formula; symmetry; case; theory; remark; electron affinity (EA) [eV]
SrCaTi2O6; -; (100) film, approximately 8 Å thick, with Se on the outermost O sites; r²SCAN+D3(BJ)-ATM; -; 5.87
CdBiS2Br; C2/m, monoclinic; (100) surface plane, 13.3 Å thick film; r2SCAN; -; 4.20
MoSeTe; P3m1; sheet, 2 layers; HSE06@PBE; doubtful; 4.39
hexagonal GdCl3; -; (0001) surface plane, 6.1 Å thick film; PBE; -; 5.83
NaLiAsPN4; I-4, tetragonal; (100) surface plane, 9.9 Å thick film; PBEsol; -; 3.24
B3 MgTe; -; (110) surface plane, 6.9 Å thick film; r2SCAN; -; 3.20
In2SeS; R3m; sheet, 2 layers; optB88-vdW; doubtful; 4.78
ordered InP0.5Sb0.5; P3m1, trigonal; (11-20) surface plane, 6.7 Å thick film; PBE; -; 4.27
LiNO2; Imm2, orthorhombic; (100) surface plane, 9.9 Å thick film; PBE; -; 3.79
ZrSe2; -; sheet; PBE+rVV10L; -; 5.56
Sc4GaN5; C2/m; (110) surface, 8.9 Å film; PBEsol; -; 2.72
ordered Ga0.5Al0.5N; Cm, monoclinic; (010) surface plane, 7.9 Å thick film; HSE06@PBE; -; 3.12
Rb2KCrF6; Fm-3m, cubic; (110) surface plane, 12.7 Å thick film; PBE; -; 2.06
Ge2SiP3; Cm, monoclinic; sheet, 1 ML; r²SCAN+rVV10; -; 3.90
SnBiSbTe4; -; sheet; HSEsol; doubtful; 4.51
α-Bi2Se3; -; sheet, 1 ML; LDA; -; 5.15
HfSSe; P3m1; sheet, 2 layers; HSE06@PBE; -; 4.67
ordered AlP0.5Sb0.5; R3m, rhombohedral; (11-20) surface plane, 4.1 Å thick film; SCAN; -; 3.70
P; -; Sb_P defect in a sheet, 12.5% Sb doping; LDA; doubtful; 4.63
ordered CdSe0.5Te0.5; P3m1, trigonal; (11-20) surface plane, 4.4 Å thick film; PBEsol; -; 3.50
ordered Hf0.5Zr0.5O2; P2_1/m, monoclinic; (010) surface plane, 3.6 Å thick film; PBE; -; 2.59
ordered Mg0.5Zn0.5O; P4/mmm, tetragonal; (110) surface plane, 8.6 Å thick film; LDA; -; 3.49
GeSi3; Pmn21; (110) surface, 10.4 Å film, hydrogen-capped; r2SCAN; -; 3.50
KInS2; R-3m, rhombohedral; (11-20) surface plane, 3.9 Å thick film; PBE0@PBE; -; 2.05